Simulation summary

Task: estimate the r2SCAN meta-GGA result for H(i) in zincblende zinc(II) sulfide (charge +1) (remark: such values missed their lab check, which had only other elements).
Answer: S 2p binding energy shift relative to defect-free bulk in the initial-state approximation (single atom 1.3 Å from the defect centre) 1.42 eV, Zn 2p binding energy shift relative to defect-free bulk in the initial-state approximation (single atom 2.1 Å from the defect centre) 1.22 eV, initial-state Zn 2p core-level shift (CLS) in binding energy vs. pristine bulk, mean over 3 atoms 3.0 Å from the defect centre 0.54 eV, initial-state S 2p core-level shift (CLS) in binding energy vs. pristine bulk, mean over 3 atoms 3.1 Å from the defect centre 0.59 eV, initial-state S 2p core-level shift (CLS) in binding energy vs. pristine bulk, mean over 6 atoms 3.9 Å from the defect centre 0.39 eV and Zn 2p binding energy shift relative to defect-free bulk in the initial-state approximation (single atom 4.1 Å from the defect centre) 0.39 eV